* 4H-SiC (P63mc), Sc on Si's site next to Ti on Si's site, 4H polytype, charge 0, spin 1/2, on the quasi-cubic site of Si and the quasi-cubic site of Si, about C1 symmetry, nucleus: Si with 4 C at 1.87 to 1.88 Å, 1.87 Å from the atom with the most spin: DD-PBE0 on HSE06 geometries spin-up minus spin-down electron count in the atom's Voronoi cell 0.003 electrons
* HfSiO4 (I41/amd), Co on Hf's site, charge -3, spin 1, about C2v symmetry, nucleus: Co with 6 O at 2.15 to 2.28 Å, part of the defect and with the most spin: r2SCAN on HSE06 geometries spin-up minus spin-down electron count in the atom's Voronoi cell 1.986 electrons
* ordered Hf$_{0.5}$Zr$_{0.5}$O$_2$ (No. 7), titanium–hydrogen defect pair (Ti$_\text{Hf}$–H$_\text{i}$), polar orthorhombic phase, Hf and Zr in alternate (001) planes, charge -3, spin 1, about C1 symmetry, nucleus: Ti with 7 O at 2.18 to 2.42 Å, part of the defect and with the most spin: DD-PBE0 on HSE06 geometries spin-up minus spin-down electron count in the atom's Voronoi cell 1.640 electrons
* monoclinic zirconia (No. 14), carbon–niobium defect pair (CO–NbZr), charge -2, spin 1/2, on the O site with 4 Zr at a mean 2.21 Å, about C1 symmetry, nucleus: Nb with 1 C at 2.02 Å and 6 O at 2.10 to 2.33 Å, part of the defect and with the most spin: r2SCAN on HSE06 geometries spin-up minus spin-down electron count in the atom's Voronoi cell 0.668 electrons
* HfO2 (Pca21), Si on Hf's site next to Ti on Hf's site, charge +1, spin 1/2, about C1 symmetry, nucleus: Hf with 7 O at 2.08 to 2.25 Å, 3.64 Å from the atom with the most spin: PBEsol on HSE06 geometries (remark: a lower, rearranged state exists; the electron may be partly the host's own) spin-up minus spin-down electron count in the atom's Voronoi cell -0.001 electrons
* w-aluminum nitride, calcium–hafnium defect pair (CaAl–HfAl), charge -1, spin 1/2, about C1 symmetry, nucleus: Hf with 5 N at 2.01 to 2.89 Å, part of the defect and with the most spin: DD-PBE0 on HSE06 geometries spin-up minus spin-down electron count in the atom's Voronoi cell 0.309 electrons
* quartz-type germanium dioxide, yttrium on the germanium site (YGe), charge +2, spin 3/2, about C1 symmetry, nucleus: Y with 7 O at 1.98 to 2.81 Å, part of the defect, 3.3 Å from the atom with the most spin: PBEsol on HSE06 geometries (remark: a lower, rearranged state exists; a state with opposed spins is lower; the ground state is unsure) spin-up minus spin-down electron count in the atom's Voronoi cell -0.017 electrons
* diamond cubic silicon, platinum–sulfur defect pair (PtSi–SSi), charge 0, spin 1, about C3v symmetry, nucleus: Si with 4 Si at 2.35 to 2.36 Å, 5.81 Å from the atom with the most spin, mean of 3 alike: DD-PBE0 on HSE06 geometries (remark: the ground state is unsure; sensitive to the k-mesh) spin-up minus spin-down electron count in the atom's Voronoi cell 0.009 electrons
* α-germanium, indium–nitrogen defect pair (InGe–NGe), at the measured lattice, charge -1, spin 1/2, about C3v symmetry, nucleus: Ge with 4 Ge at 2.45 to 2.48 Å, 4.21 Å from the atom with the most spin, mean of 6 alike: PBEsol on HSE06 geometries (remark: the cell is far too small for this state; sensitive to the k-mesh) spin-up minus spin-down electron count in the atom's Voronoi cell 0.015 electrons
* zinc-blende GaAs (F-43m), Si on As's site next to Si on As's site, charge -1, spin 1/2, about C2v symmetry, nucleus: Ga with 1 Si at 2.41 Å and 3 As at 2.46 to 2.49 Å, 2.41 Å from the atom with the most spin, mean of 2 alike: DD-PBE0 on HSE06 geometries (remark: probably depends on the cell's size) spin-up minus spin-down electron count in the atom's Voronoi cell 0.035 electrons